Calculated properties

Crystal & Case & Functional & Remark & k$_{ion}$ (Maxwellian electrons, k$_{BT}$ = 2 eV) [m³/s] & k$_{ion}$ (Maxwellian electrons, k$_{BT}$ = 3 eV) [m³/s] & k$_{ion}$ (Maxwellian electrons, k$_{BT}$ = 5 eV) [m³/s] & k$_{ion}$ (Maxwellian electrons, k$_{BT}$ = 10 eV) [m³/s] \\
\hline
gaseous SnH(OMe)3 & name: hydridotrimethoxotin & binary-encounter-Bethe (BEB) theory on G0W0 levels//ωB97X-D3(BJ) & not checked against measurements & 3.2e-16 & 3e-15 & 2.1e-14 & 1.2e-13 \\
gaseous GaH2Br & name: bromodihydridogallium & binary-encounter-Bethe (BEB) theory on G0W0 levels//ωB97X-D3(BJ) & not checked against measurements & 2.5e-16 & 2.1e-15 & 1.4e-14 & 6.5e-14 \\
gaseous B(NMe3) & name: (trimethylamine)boron & binary-encounter-Bethe (BEB) theory on G0W0 levels//ωB97X-D3(BJ) & not checked against measurements & 2.3e-15 & 9e-15 & 3.3e-14 & 1.2e-13 \\
gaseous WCl5(PMe3) & name: pentachloro(trimethylphosphine)tungsten & binary-encounter-Bethe (BEB) theory on G0W0 levels//ωB97X-D3(BJ) & not checked against measurements & 9.7e-16 & 8e-15 & 5.2e-14 & 2.7e-13 \\
gaseous Zr(NMe2) & name: (dimethylamido)zirconium & binary-encounter-Bethe (BEB) theory on G0W0 levels//ωB97X-D3(BJ) & not checked against measurements; a ground state's spin is unsure & 4.2e-15 & 1.6e-14 & 5.4e-14 & 1.7e-13 \\
gaseous C2H6 & name: ethane & binary-encounter-Bethe (BEB) theory on G0W0 levels//ωB97X-D3(BJ) & not checked against measurements & 6.2e-17 & 7.5e-16 & 6.5e-15 & 4e-14 \\
gaseous Si(NMe2)(OMe) & name: (dimethylamido)(methoxo)silicon & binary-encounter-Bethe (BEB) theory on G0W0 levels//ωB97X-D3(BJ) & not checked against measurements & 5.9e-16 & 4.1e-15 & 2.4e-14 & 1.2e-13 \\
gaseous HfCl(OH)3 & name: chlorotrihydroxohafnium & binary-encounter-Bethe (BEB) theory on G0W0 levels//ωB97X-D3(BJ) & not checked against measurements & 2.4e-16 & 2.3e-15 & 1.7e-14 & 9.1e-14 \\